Simulation summary

1. MnFe2PtNi12 in R-3m: DFT-PBEsol D(E) averaged from about 0.4 eV below to about 0.4 eV above EF 1.070 states/eV per atom, spin polarisation near the Fermi level -40.92 %, maximum atom-resolved spin moment 2.947 μB
2. In2Al4N5P in P3m1, +1% biaxial strain in the (0001) plane, other dimensions held: DFT-PBE D(E) averaged from about 0.4 eV below to about 0.4 eV above EF 0.042 states/eV per atom